Simulation summary

According to HSE06@PBE, AgBP2S6 [C2] has a calculated Eg of 2.07 eV.